{"formula": "(11-20) PdNiSn2 surface", "sg": "P-3m1", "case": "film thickness 8.0 Å", "xc": "optB86b-vdW", "remark": "doubtful: it includes the strain energy of another functional's geometry", "γ_surf [J m⁻²]": 1.35}
{"formula": "(10-11) ScInO surface", "sg": "R-3m", "case": "film thickness 11.8 Å", "xc": "MACE-MPA-0 (machine-learned potential)", "γ_surf [J m⁻²]": 0.66}
{"formula": "(10-10) Sc4PdCu2Ga surface", "sg": "R-3m", "case": "film thickness 6.6 Å", "xc": "GAM", "remark": "doubtful: it includes the strain energy of another functional's geometry", "γ_surf [J m⁻²]": 1.66}
{"formula": "(100) Pd7Ni5 surface", "sg": "C2/m", "case": "film thickness 10.9 Å", "xc": "PBEsol", "γ_surf [J m⁻²]": 1.96}